First-principles data

r²SCAN predicts that TiCu₃Zn (Cmcm) has a density of 7.91 g/cc, a formation energy ΔE_cp relative to the most competing phases of 22 meV atom⁻¹, a cohesive energy of 3.69 eV/atom and a total DOS at the Fermi energy of 0.29 per eV per atom.

r2SCAN+rVV10 gives Ca2Ag2Hg (P4/mbm) a formation energy per atom of -0.33 eV/atom.

r²SCAN predicts that Bi₂TiO₅ (Cmc2₁) has a depth of the electron polaron state below the conduction band minimum of 0.89 eV, an E_ST (electron) of 0.14 eV and a depth of the small electron polaron state localised on bismuth of 0.00 eV.

r2SCAN+rVV10 predicts that a (100) slab of rock-salt ZrN (Fm3̄m) has a surface energy γ of 1.88 J/m2.

r²SCAN predicts that a (0001) slab of MS2-LiB (P6₃/mmc) has a WF of 2.25 eV.

HSE gives a neutral sulfur vacancy in HgBeS₂ (I4̄2d) a change in net magnetic moment per vacancy of 0.00 Bohr magnetons.

HSE gives Bi₃AsS₆ (P2₁/m) a computed smallest valence-to-conduction band separation at the same k-point of 1.21 eV and a computed E_g (with SOC) of 0.96 eV.

r²SCAN predicts that HgCdTe₂ (I4̄2d) has a shear elastic modulus of 14 GPa and a tensile modulus of 37 GPa.

RPBE predicts that Cu8Ag (I4/mmm) (remark: −0.34 eV on another face) has a H adsorption energy minus OH adsorption energy (RPBE) of -0.10 eV.

r2SCAN+U gives SrV₄O₉ (P4/n) a density of 3.89 g/cc and a formation energy ΔE_cp relative to the most competing phases of 17 meV atom⁻¹.

r²SCAN gives PtPb4 (Ccce) a density of 12.23 g/cc, a formation energy ΔE_cp relative to the most competing phases of -34 meV atom⁻¹, a cohesive energy of 3.56 eV/atom and a total DOS at the Fermi energy of 0.38 per eV per atom.

r2SCAN+rVV10 predicts that a (110) slab of Cd₃BeTe₄ (I4̄2m) has an ionization energy (IE) calculated with a semilocal XC functional of 5.51 eV and a semi-local DFT electron affinity (EA) of 3.86 eV.

the study of doping limits (r2SCAN, against HSE06's band edges) gives Mg₃ZnSe₄ (P4̄3m) an n-type doping limit below the conduction band minimum of -0.20 eV.

r2SCAN+U gives GdMo5O8 (P21/c) a shear elastic modulus of 57 GPa and a tensile modulus of 146 GPa.

r²SCAN predicts that a (011̄4) slab of ScTi₂N₃ (P3̄m1) has a WF of 2.57 eV.

r2SCAN+rVV10 predicts that GeNbTe₆ (Pm) has a mean atomic volume of 28.6 Å³/atom.

the study of a defect (r2SCAN, against HSE06's band edges) predicts that interstitial Ru in BiNbO4 (P-1) has an E_f(defect) at E_F = (E_V + E_C)/2 for the most favorable chemical potentials of 2.13 eV and a ruthenium interstitial defect formation energy relative to the pure element, with the Fermi level at midgap of 2.13 eV.

GGA-PBEsol predicts that ScCo₃Al₂ (P3̄m1) has a bulk elastic modulus of 170 GPa.

r²SCAN predicts that a (201) slab of Zr₆ZnO (P1̄) (remark: perhaps lowered by a distortion) has a surface energy γ of 1.68 J/m2.

HSE gives TmBiTe3 (R3m) (remark: 4f levels left out) a computed energy band gap of 1.43 eV.

r²SCAN gives a neutral N vacancy in Mg2GeSiN4 (Pmn21) a change in net magnetic moment per vacancy of 1 Bohr magnetons.

r²SCAN gives Mg₁₁Cu₄In₉ (Cmmm) a magnetization M of 0.00 μB/atom.

r2SCAN+rVV10 predicts that a (310) slab of Hg₃ZnS₄ (P4̄3m) (remark: perhaps lowered by a distortion) has a surface energy γ of 0.43 J/m2.

a calculation of effective masses (r2SCAN on HSE06's structure, without spin-orbit coupling) predicts that Sr₃Al₂O₆ (I4/mmm) (remark: or more) has an effective hole mass m_h* along the direction of largest mass of 50 m0.

r2SCAN+rVV10 predicts that Th₃Al₄ (Immm) has a mean atomic volume of 25.4 Å³/atom.

r²SCAN predicts that K₂ThO₃ (C2/c) has a magnetization M of 0.00 μB/atom.

r²SCAN predicts that TiCrB4 (P6/mmm) has a formation energy per atom of -0.72 eV/atom.

HSE predicts that HfZr₂N₄ (Cmcm) has a computed energy band gap of 0.72 eV.

r2SCAN+rVV10 predicts that C₆H₆ON₂S₂ (P2₁) has a formation energy per atom of -0.07 eV/atom.

r²SCAN predicts that a (105) slab of MgZrN₂ (I4₁/amd) has a surface energy γ of 1.62 J/m2.

SCAN predicts that a helium interstitial in pyrochlore Y₂Ti₂O₇ has a change in total magnetic moment of the cell on adding one He atom of 0.00 Bohr magnetons.

r2SCANh gives sinoite (Si₂ON₂) a formation energy per atom of -1.86 eV/atom. In experiments on it, the formation enthalpy is -925 kJ/mol (sinoite, 298.15 K).